DFT results

formula & space group & system & theory & V/N [Å³ per atom] \\
\hline
SrAg$_2$GaS$_4$ & I-42m & - & r²SCAN & 21.8 \\
YZnP & P-6m2 & - & LDA & 17.2 \\
Al$_3$B$_2$As$_5$ & Imm2 & -3% biaxial strain in the (100) plane & GGA-PBEsol & 18.0 \\
Ag$_2$PbSnCl$_6$ & R3 & - & GGA-PBEsol & 26.7 \\